Calculated properties

| formula | space group | system | method | remark | isotropic ¹¹⁹Sn hyperfine coupling constant A_iso [MHz] | ¹¹⁹Sn dipolar hyperfine coupling T (A∥ = a_iso + 2T) [MHz] |
|---|---|---|---|---|---|---|
| rutile SnO2 | P4_2/mnm, tetragonal | Zn_Sn–V_O, charge +1, spin 1/2, about Cs symmetry, nucleus: Sn with 6 O at 2.02 to 2.15 Å, 2.15 Å from the atom with the most spin | HSE | the isotropic part lacks core polarization | 145 | 5.63 |
| zincite (ZnO) | - | Mg_Zn–Sn_Zn, charge +1, spin 1/2, about Cs symmetry, nucleus: Sn with 4 O at 2.02 to 2.03 Å, part of the defect and with the most spin | r²SCAN on HSE06 geometries | probably depends on the cell's size; the isotropic part lacks core polarization | -7801 | -0.11 |
| zinc-blende GaP | F-43m, cubic | Sn_P defect, charge 0, spin 1/2, about C1 symmetry, nucleus: Sn with 4 Ga at 2.52 to 2.66 Å, part of the defect and with the most spin | r²SCAN on HSE06 geometries | the isotropic part lacks core polarization | 392 | -296 |
| wurtzite GaN | P6_3mc, hexagonal | Sn_Ga–F_i, charge +1, spin 1/2, about C1 symmetry, nucleus: Sn with 4 N at 2.05 to 2.07 Å and 1 F at 2.23 Å, part of the defect, 4.08 Å from the atom with the most spin | r²SCAN on HSE06 geometries | the isotropic part lacks core polarization | 15.9 | -1.20 |
| β-Ga2O3 | C2/m, monoclinic | N_O–Sn_Ga, charge +1, spin 1/2, on the Ga site with 6 O at a mean 2.00 Å and the O site with 3 Ga at a mean 1.87 Å, about Cs symmetry, nucleus: Sn with 5 O at 2.03 to 2.11 Å and 1 N at 2.05 Å, part of the defect, 2.05 Å from the atom with the most spin | PBEsol on HSE06 geometries | the isotropic part lacks core polarization | 317 | 7.77 |
| alpha-quartz SiO2 | P3_221, trigonal | Sn_Si–Zr_Si, charge +1, spin 1/2, about C1 symmetry, nucleus: Sn with 4 O at 1.90 to 2.01 Å, part of the defect, 2.01 Å from the atom with the most spin | DD-PBE0 on HSE06 geometries | the isotropic part lacks core polarization | 436 | 16.2 |
| m-HfO2 | - | Sn_Hf–W_Hf, charge +1, spin 1/2, about C1 symmetry, nucleus: Sn with 6 O at 2.02 to 2.17 Å, part of the defect, 3.65 Å from the atom with the most spin | r²SCAN on HSE06 geometries | the isotropic part lacks core polarization | -129 | -2.44 |
| bixbyite In2O3 | Ia-3 | Sn on In's site next to interstitial O, charge 0, spin 1/2, on the In site with 6 O at a mean 2.19 Å, about C1 symmetry, nucleus: Sn with 7 O at 2.04 to 2.22 Å, part of the defect, 2.04 Å from the atom with the most spin | DD-PBE0 on HSE06 geometries | this charge is never the stable one; the isotropic part lacks core polarization | 302 | 8.55 |